First-principles data

r2SCAN gives amorphous Al70Ta19Si11 oxide (remark: a learned potential made the glass) a calculated E_g (with band tails) of 3.961 eV.